{"formula": "Sc3Ge", "sg": "Pm-3m", "xc": "DFT-r2SCAN", "ρ_calc [g/cm^3]": 4.216, "mean nearest-neighbour distance [Å]": 3.069, "lattice parameter a [Å]": 4.340, "average Ge-site bond length (12 nearest neighbors) [Å]": 3.069}
{"formula": "AlY2Si3", "sg": "Imm2", "xc": "DFT-r2SCAN", "enthalpy of formation [eV per atom]": -0.63}